- InGaZnO₄ in the amorphous state, In atom (bonded to 5 O; 2.71 Å from the defect) at interstitial H (charge -1; as H on metal; nearest metals Ga at 1.6 Å, In at 2.1 Å, In at 2.7 Å, Zn at 3.3 Å and In at 3.4 Å): r2SCAN (remark: not checked against measurements; a learned potential made the glass; usually not the lowest form at this charge; without the cell's charged background, about 0.2 eV higher per unit of positive charge; with the core hole its sign may differ) initial-state In 1s binding-energy shift (relative to its element's mean in the defect-free film) 0.27 eV, initial-state In 1s binding-energy shift (relative to the same atom without the defect) 0.10 eV
- amorphous indium gallium zinc oxide with an atomic ratio of In:Ga:Zn = 2:2:1, In atom (bonded to 5 O; 2.81 Å from the defect) at interstitial H (charge +1; as a hydroxyl; nearest metals In at 2.6 Å, In at 2.8 Å, In at 2.9 Å, In at 3.0 Å and Ga at 3.1 Å): r2SCAN (remark: not checked against measurements; a learned potential made the glass; without the cell's charged background, about 0.2 eV higher per unit of positive charge; with the core hole its sign may differ) initial-state In 1s binding-energy shift (relative to its element's mean in the defect-free film) -0.17 eV, initial-state In 1s binding-energy shift (relative to the same atom without the defect) 0.17 eV
- In₂O₃ in the amorphous state, In atom (neighbours O at 2.08, 2.19, 2.21, 2.23 and 2.48 Å; H at 1.82 Å; nearest metal In at 3.29 Å; 1.82 Å from the defect) at interstitial H (charge -1; as H on metal; nearest metals In at 1.8 Å, In at 2.0 Å, In at 3.1 Å, In at 3.4 Å and In at 3.4 Å): r2SCAN (remark: not checked against measurements; a learned potential made the glass; usually not the lowest form at this charge; includes a lasting rearrangement of the glass; without the cell's charged background, about 0.2 eV higher per unit of positive charge; with the core hole its sign may differ) initial-state In 1s binding-energy shift (relative to its element's mean in the defect-free film) 0.05 eV, initial-state In 1s binding-energy shift (relative to the same atom without the defect) -0.06 eV
- amorphous indium gallium zinc oxide with an atomic ratio of In:Ga:Zn = 1:2:1, In atom (bonded to 6 O; 3.52 Å from the defect) at an O vacancy holding one H (charge -1; as H on metal; the missing O was bonded to 1 In, 2 Ga and 1 Zn; nearest metals Ga at 1.8 Å, In at 2.0 Å, In at 2.2 Å, Zn at 2.5 Å and In at 3.2 Å): r2SCAN (remark: not checked against measurements; a learned potential made the glass; the structure isn't a minimum in HSE06; metals trap two of the electrons, and in HSE06 such forms are almost never as stable as charge +1; without the cell's charged background, about 0.2 eV higher per unit of positive charge; with the core hole its sign may differ) initial-state In 1s binding-energy shift (relative to its element's mean in the defect-free film) 0.35 eV, initial-state In 1s binding-energy shift (relative to the same atom without the defect) 0.06 eV
- amorphous In-Ga-Zn oxide (In:Ga:Zn = 2:1:1), In atom (bonded to 5 O; 2.63 Å from the defect) at interstitial H (charge -1; as a hydroxyl; nearest metals In at 2.6 Å, In at 2.7 Å, Zn at 2.8 Å, Ga at 2.8 Å and Zn at 3.2 Å): r2SCAN (remark: not checked against measurements; a learned potential made the glass; it may ionize in a larger cell; metals trap two of the electrons, and in HSE06 such forms are almost never as stable as charge +1; without the cell's charged background, about 0.2 eV higher per unit of positive charge; with the core hole its sign may differ) initial-state In 1s binding-energy shift (relative to its element's mean in the defect-free film) 0.40 eV, initial-state In 1s binding-energy shift (relative to the same atom without the defect) 0.20 eV
- amorphous indium gallium zinc oxide with an atomic ratio of In:Ga:Zn = 4:2:3, In atom (bonded to 5 O; 3.14 Å from the defect) at an O vacancy (charge 0; the missing O was bonded to 2 In and 1 Ga; nearest metals Ga at 1.6 Å, In at 1.8 Å, In at 1.9 Å, In at 3.1 Å and Ga at 3.3 Å): r2SCAN (remark: not checked against measurements; a learned potential made the glass; with the core hole its sign may differ) initial-state In 1s binding-energy shift (relative to its element's mean in the defect-free film) 0.21 eV, initial-state In 1s binding-energy shift (relative to the same atom without the defect) 0.04 eV
- amorphous InZnO_x (In/Zn = 1/3), In atom (bonded to 6 O; to 4 O without the defect; 3.99 Å from the defect) at interstitial H (charge -1; as H on metal; nearest metals Zn at 1.7 Å, Zn at 1.7 Å, Zn at 2.6 Å, Zn at 2.6 Å and Zn at 2.7 Å): r2SCAN (remark: not checked against measurements; a learned potential made the glass; usually not the lowest form at this charge; without the cell's charged background, about 0.2 eV higher per unit of positive charge; with the core hole its sign may differ) initial-state In 1s binding-energy shift (relative to its element's mean in the defect-free film) -0.06 eV, initial-state In 1s binding-energy shift (relative to the same atom without the defect) -0.35 eV
- amorphous InZnO_x (In/Zn = 2/1), In atom (bonded to 6 O; 3.34 Å from the defect) at an O vacancy (charge 0; the missing O was bonded to 3 In and 1 Zn; nearest metals In at 1.7 Å, Zn at 1.8 Å, In at 2.2 Å, In at 3.0 Å and In at 3.3 Å): r2SCAN (remark: not checked against measurements; a learned potential made the glass; it may ionize in a larger cell; with the core hole its sign may differ) initial-state In 1s binding-energy shift (relative to its element's mean in the defect-free film) 0.02 eV, initial-state In 1s binding-energy shift (relative to the same atom without the defect) -0.02 eV
- amorphous indium gallium zinc oxide with an atomic ratio of In:Ga:Zn = 5:1:3, In atom (bonded to 5 O and 1 H; to 5 O without the defect; 2.42 Å from the defect) at interstitial H (charge -1; as H on metal; nearest metals In at 1.8 Å, In at 2.3 Å, In at 2.4 Å, Zn at 2.7 Å and In at 3.4 Å): r2SCAN (remark: not checked against measurements; a learned potential made the glass; usually not the lowest form at this charge; includes a lasting rearrangement of the glass; without the cell's charged background, about 0.2 eV higher per unit of positive charge; with the core hole its sign may differ) initial-state In 1s binding-energy shift (relative to its element's mean in the defect-free film) 0.04 eV, initial-state In 1s binding-energy shift (relative to the same atom without the defect) -0.07 eV
- amorphous indium gallium zinc oxide with an atomic ratio of In:Ga:Zn = 1:1:2, In atom (bonded to 6 O; 3.83 Å from the defect) at an O vacancy (charge +2; the missing O was bonded to 3 In and 1 Zn; nearest metals In at 2.1 Å, In at 2.2 Å, Zn at 2.4 Å, In at 2.8 Å and Zn at 3.5 Å): r2SCAN (remark: not checked against measurements; a learned potential made the glass; includes a lasting rearrangement of the glass; without the cell's charged background, about 0.2 eV higher per unit of positive charge; with the core hole its sign may differ) initial-state In 1s binding-energy shift (relative to its element's mean in the defect-free film) 0.06 eV, initial-state In 1s binding-energy shift (relative to the same atom without the defect) 0.34 eV
- amorphous InGaO_x (In/Ga = 3/1), In atom (bonded to 6 O; 3.63 Å from the defect) at an O vacancy holding one H (charge +1; as H on metal; the missing O was bonded to 2 In and 2 Ga; nearest metals Ga at 2.0 Å, In at 2.1 Å, Ga at 2.3 Å, In at 2.7 Å and Ga at 3.3 Å): r2SCAN (remark: not checked against measurements; a learned potential made the glass; without the cell's charged background, about 0.2 eV higher per unit of positive charge; with the core hole its sign may differ) initial-state In 1s binding-energy shift (relative to its element's mean in the defect-free film) -0.34 eV, initial-state In 1s binding-energy shift (relative to the same atom without the defect) 0.00 eV
- amorphous In-Ga-Zn oxide (In:Ga:Zn = 4:1:1), In atom (bonded to 6 O; 3.73 Å from the defect) at an O vacancy holding one H (charge -1; as H on metal; the missing O was bonded to 2 In and 1 Ga; nearest metals In at 1.7 Å, In at 1.8 Å, In at 2.1 Å, In at 3.0 Å and In at 3.6 Å): r2SCAN (remark: not checked against measurements; a learned potential made the glass; it may ionize in a larger cell; metals trap two of the electrons, and in HSE06 such forms are almost never as stable as charge +1; without the cell's charged background, about 0.2 eV higher per unit of positive charge; with the core hole its sign may differ) initial-state In 1s binding-energy shift (relative to its element's mean in the defect-free film) -0.16 eV, initial-state In 1s binding-energy shift (relative to the same atom without the defect) 0.07 eV
- amorphous indium gallium zinc oxide with an atomic ratio of In:Ga:Zn = 10:1:1, In atom (bonded to 5 O; 3.24 Å from the defect) at an O vacancy holding two H (charge +2; as one H on metal and a hydroxyl; the missing O was bonded to 4 In; nearest metals In at 2.1 Å, In at 2.2 Å, In at 2.3 Å, In at 2.3 Å and In at 3.4 Å): r2SCAN (remark: not checked against measurements; a learned potential made the glass; without the cell's charged background, about 0.2 eV higher per unit of positive charge; with the core hole its sign may differ) initial-state In 1s binding-energy shift (relative to its element's mean in the defect-free film) 0.37 eV, initial-state In 1s binding-energy shift (relative to the same atom without the defect) 0.06 eV
- amorphous InZnO_x (In/Zn = 1/1), In atom (bonded to 6 O; 3.96 Å from the defect) at an O vacancy holding one H (charge +1; as H on metal; the missing O was bonded to 1 In and 3 Zn; nearest metals Zn at 1.9 Å, In at 1.9 Å, Zn at 2.1 Å, Zn at 2.6 Å and Zn at 3.3 Å): r2SCAN (remark: not checked against measurements; a learned potential made the glass; without the cell's charged background, about 0.2 eV higher per unit of positive charge; with the core hole its sign may differ) initial-state In 1s binding-energy shift (relative to its element's mean in the defect-free film) -0.46 eV, initial-state In 1s binding-energy shift (relative to the same atom without the defect) -0.09 eV
- amorphous InGaO_x (In/Ga = 1/1), In atom (bonded to 6 O; to 5 O without the defect; 3.83 Å from the defect) at an O vacancy holding one H (charge -1; as H on metal; the missing O was bonded to 2 In and 1 Ga; nearest metals In at 1.8 Å, In at 2.1 Å, Ga at 2.1 Å, In at 3.7 Å and Ga at 3.7 Å): r2SCAN (remark: not checked against measurements; a learned potential made the glass; metals trap two of the electrons, and in HSE06 such forms are almost never as stable as charge +1; without the cell's charged background, about 0.2 eV higher per unit of positive charge; with the core hole its sign may differ) initial-state In 1s binding-energy shift (relative to its element's mean in the defect-free film) -0.74 eV, initial-state In 1s binding-energy shift (relative to the same atom without the defect) -0.26 eV
- amorphous indium gallium zinc oxide with an atomic ratio of In:Ga:Zn = 5:1:6, In atom (bonded to 5 O; 3.54 Å from the defect) at an O vacancy (charge 0; the missing O was bonded to 2 In, 1 Ga and 1 Zn; nearest metals Ga at 1.6 Å, In at 1.8 Å, Zn at 2.3 Å, In at 2.7 Å and In at 3.5 Å): r2SCAN (remark: not checked against measurements; a learned potential made the glass; with the core hole its sign may differ) initial-state In 1s binding-energy shift (relative to its element's mean in the defect-free film) 0.02 eV, initial-state In 1s binding-energy shift (relative to the same atom without the defect) 0.11 eV